Calculated properties

When ZrPd5 (Cmmm) is calculated with r²SCAN, the optical dielectric constant (real part, 633 nm) is 9.5 and the ε_2 at 633 nm is 26.

When Mg3Zr2Ti2 (Cmmm) is calculated with r²SCAN, the optical dielectric constant (real part, 633 nm) is -11 and the ε_2 at 633 nm is 34.

We ran r²SCAN on ZrCuSn2 (P4/nmm) and found that its optical dielectric constant (real part, 633 nm) is 6.3 and its ε_2 at 633 nm is 25.

We ran r²SCAN on Ag4Al3 (C2/m) and found that its optical dielectric constant (real part, 633 nm) is -19 and its ε_2 at 633 nm is 20.

We ran r²SCAN on EuNi2Ge2 (I4/mmm) and found that its optical dielectric constant (real part, 633 nm) is -1.5 and its ε_2 at 633 nm is 9.0.

We ran r²SCAN on SrCaMg2In4 (R-3m) and found that its optical dielectric constant (real part, 633 nm) is -5.0 and its ε_2 at 633 nm is 25.

When BaCu2As4 (Fddd) is calculated with r²SCAN, the optical dielectric constant (real part, 633 nm) is 8.8 and the ε_2 at 633 nm is 14.

When ScHf3Zr4N8 (R-3m) is calculated with r²SCAN, the optical dielectric constant (real part, 633 nm) is -13 and the ε_2 at 633 nm is 2.0.

When YAg6Si2 (P4/mmm) is calculated with r²SCAN, the optical dielectric constant (real part, 633 nm) is -8.2 and the ε_2 at 633 nm is 11.

When Ca2NiPt3Sb4 (P-4m2) is calculated with r²SCAN, the optical dielectric constant (real part, 633 nm) is -3.2 and the ε_2 at 633 nm is 10.

We ran r²SCAN on NiPd2Bi4 (C2/m) and found that its optical dielectric constant (real part, 633 nm) is -15 and its ε_2 at 633 nm is 22.

When Hf3Bi2Te2 (C2/m) is calculated with r²SCAN+rVV10, the optical dielectric constant (real part, 633 nm) is 7.4 and the ε_2 at 633 nm is 11.

We ran r²SCAN on Nb12InGa3 (Pmmm) and found that its optical dielectric constant (real part, 633 nm) is -1.3 and its ε_2 at 633 nm is 28.

We ran r²SCAN on Hf2MoNi (P4/mmm) and found that its optical dielectric constant (real part, 633 nm) is -1.0 and its ε_2 at 633 nm is 20.

When CaRuRhSi2 (I-4m2) is calculated with r²SCAN, the optical dielectric constant (real part, 633 nm) is 0.65 and the ε_2 at 633 nm is 19.

We ran r²SCAN on Sc2Pt2Sn (P4/mbm) and found that its optical dielectric constant (real part, 633 nm) is -2.4 and its ε_2 at 633 nm is 18.

We ran r²SCAN on Ca2InSi (P21/m) and found that its optical dielectric constant (real part, 633 nm) is 7.8 and its ε_2 at 633 nm is 17.

When LaIr (Cmcm) is calculated with r²SCAN, the optical dielectric constant (real part, 633 nm) is 3.8 and the ε_2 at 633 nm is 34.

When tantalum diselenide (R-3m) is calculated with r²SCAN+rVV10, the optical dielectric constant (real part, 633 nm) is -0.80 and the ε_2 at 633 nm is 4.1.

We ran r²SCAN on Ca2Pt4GeSb3 (P-4m2) and found that its optical dielectric constant (real part, 633 nm) is -4.8 and its ε_2 at 633 nm is 12.

When LaAuZn3 (I4mm) is calculated with r²SCAN, the optical dielectric constant (real part, 633 nm) is -7.9 and the ε_2 at 633 nm is 11.

We ran r²SCAN on Nb5Ge3 (I4/mcm) and found that its optical dielectric constant (real part, 633 nm) is 1.5 and its ε_2 at 633 nm is 21.

We ran r²SCAN on plutonium sesquicarbide (I-43d) and found that its optical dielectric constant (real part, 633 nm) is 1.1 and its ε_2 at 633 nm is 15.

When Ba2Ag3InBi4 (P-4m2) is calculated with r²SCAN+rVV10, the optical dielectric constant (real part, 633 nm) is 4.4 and the ε_2 at 633 nm is 18.

We ran r²SCAN+rVV10 on TiPtBi (R-3m) and found that its optical dielectric constant (real part, 633 nm) is 15 and its ε_2 at 633 nm is 24.

When Ca2NiAu (Amm2) is calculated with r²SCAN, the optical dielectric constant (real part, 633 nm) is -3.9 and the ε_2 at 633 nm is 16.

We ran r²SCAN on Tm2Ni12P7 (P-6) and found that its optical dielectric constant (real part, 633 nm) is -0.17 and its ε_2 at 633 nm is 14.

We ran r²SCAN on TiPd2Pt (Amm2) and found that its optical dielectric constant (real part, 633 nm) is 5.8 and its ε_2 at 633 nm is 43.

We ran r²SCAN on Ca3Au2Sn (P4/mmm) and found that its optical dielectric constant (real part, 633 nm) is -9.3 and its ε_2 at 633 nm is 9.1.

When BaAlSn3 (Cmcm) is calculated with r²SCAN, the optical dielectric constant (real part, 633 nm) is 0.62 and the ε_2 at 633 nm is 23.

When CrCo2InC (P4/mmm) is calculated with r²SCAN, the optical dielectric constant (real part, 633 nm) is 2.7 and the ε_2 at 633 nm is 18.

When cubic Heusler Ni2MnGa is calculated with r²SCAN, the optical dielectric constant (real part, 633 nm) is 2.7 and the ε_2 at 633 nm is 13.